Computed values

| Compound | Symmetry | Theory | Energy above the rivals' mixture by the RPA [meV per atom] |
|---|---|---|---|
| CaAg2Ge2 | I4/mmm | the RPA on the rivals' mixture (on r²SCAN's orbitals) | 50 |